Simulation summary

formula, system, functional, remark, result
"ZrO2:Ni (Pca2₁, 9.38% cation-site substitution, 4.69% of O sites vacant for charge balance)", "cell and ions relaxed to zero stress, single Zr29Ni3O61 SQS cell, single-domain state, 1 along the long axis, 3 along P measured from the fluorite phase", HSE06, not checked against measurements, C11 279 GPa; C22 360 GPa; C33 354 GPa; C23 117 GPa; C13 77 GPa; C12 108 GPa
gaseous Si(OH)2(OMe), name: dihydroxo(methoxo)silicon, ωB97M-V//ωB97X-D3(BJ), -, cation relaxation energy (E_relaxed − E_neutral geometry) -1.56 eV; energy change of the anion on relaxation from the neutral geometry -0.77 eV
sinoite (Si2N2O), "N antisite on the O site complexed with an O vacancy defect, charge -1, Cs symmetry, local vibrational mode: the 2nd highest of 2, in a phonon gap", HSE06 at r²SCAN's lattice, "its lab check passed, but had no case like this; the structure may be metastable in r2SCAN; may lie within the host's longitudinal optical band", wave number within the harmonic approximation 798 cm⁻¹
Al(CH3)F2* → Al(CH3)F* + F* on Rh(111), -, optB88-vdW//rev-vdW-DF2, the same calculation in rev-vdW-DF2 missed its lab check; the saddle has no imaginary mode on a rigid slab, "intrinsic activation energy of the surface step, from the adsorbed reactant 1.18 eV; transition-state level on the energy profile, with the gas-phase reactant as zero -0.07 eV"